{"compound": "Ba2LiMgAu4Zn4", "space_group": "C2/m", "method": "HSE06", "calculated band gap E_g [eV]": 0.00}